gaseous Co(O)H2⁻, triplet, anion of: dihydridooxocobalt by ωB97X-D3(BJ) (remark: a ground state's spin is unsure) -> lowest Hirshfeld atomic spin density among the H atoms -0.06, maximum Hirshfeld atomic spin population for H 0.01